Computed values

LaIrSi3 in I4mm by MACE-MPA-0 (machine-learned potential) -> lowest zone-centre optic mode frequency (negative when imaginary) 104.0 1/cm
MnFeCo2Ni4 in C2/m, -3.6% uniaxial strain along [001] by PBEsol -> lattice parameter a 8.569 Å, lattice constant b 4.911 Å, c lattice constant 4.774 Å, density 9.212 g/cm^3, average nearest-neighbor distance 2.387 Å, distance from manganese to the closest atom in its first coordination shell 2.387 Å
cubic SrTiO3 in Pm-3m, -3.6% biaxial strain in the (110) plane by rigid-ion Morse (force field) -> total energy per atom referenced to zero strain 37.63 meV atom⁻¹, average in-plane stress (σxx + σyy)/2 (tensile > 0) -14.65 GPa
ScBN2 in Pmm2 by rev-vdW-DF2 -> density 3.407 g/cm^3, average nearest-neighbor distance 1.618 Å, lattice parameter a 2.769 Å, lattice constant b 5.119 Å, c lattice constant 5.761 Å, average of the 3 shortest interatomic distances from the Sc site 2.034 Å
ordered GaAs0.25P0.75 in P-43m, -2.4% uniaxial strain along [110] by HSE06@PBE -> theoretical min. direct gap 1.768 eV
BaSrHfPbO6 in P42/mmc by PW91 (remark: doubtful: it includes the strain energy of another functional's geometry) -> enthalpy of formation -2.51 eV per atom
Fe2CoPt in R3m by PBE -> enthalpy of formation 0.02 eV per atom
ordered BaTe0.25Se0.75 in Pm-3m by PBEsol -> cell volume per atom 37.2 Å³/atom
MnFeNi2 in I-4m2 by PET-OMat-S (machine-learned potential) -> cell volume per atom 11.0 Å³/atom
ordered Ge0.125Si0.875C in R3m, -0.8% biaxial strain in the (0001) plane by r2SCAN+rVV10 -> hole eff. mass (directional harmonic avg.) 0.584 m_e, total energy per atom referenced to zero strain 2.611 meV atom⁻¹, average in-plane stress (σxx + σyy)/2 (tensile > 0) -5.062 GPa
Li2TaNbO6 in C2, +1.5% uniaxial strain along [010], other dimensions held by HSE06@PBE -> theoretical energy gap 5.74 eV
Zr3GeSSe7, sheet by r2SCAN -> theoretical energy gap 0.22 eV